Compound; Space group; Theory; Remark; Static dielectric constant
SiS2-type beryllium chloride; -; PBE+D3(BJ); -; 3.6
orthorhombic Al4AsP2Sb; Amm2, No. 38; GGA-PBE; doubtful; 11.7